| Compound | Space group | System | Theory | Elastic constant C44 [GPa] | Voigt-Reuss-Hill Poisson ratio ν_VRH | v_L (polycrystal) [km s⁻¹] | Speed of sound (shear waves, polycrystal) [km s⁻¹] | θ_D from the mean sound velocity [K] |
|---|---|---|---|---|---|---|---|---|
| rhombohedral YGaCO | R-3m | constrained to the YAlCO lattice | SevenNet-0 (machine-learned potential) | 64.63 | 0.322 | 6.839 | 3.506 | 490.4 |
| tetragonal MoCo4Ga3 | I4/mmm | - | PET-OMat-S (machine-learned potential) | 90.27 | 0.311 | 5.465 | 2.862 | 410.8 |